When In₂MoSbO₈ in #65 is calculated with r2SCAN+U, the electron DOS effective mass is 3.1 mₑ, the NC (300 K) is 1.4e+20 per cm³, the energy difference from the first conduction band to the next with the same spin is 0.27 eV, the effective mass (holes) is 1.7 mₑ, the m*_DOS,h is 2.8 mₑ and the effective density of states at the valence band edge at room temperature is 1.2e+20 per cm³.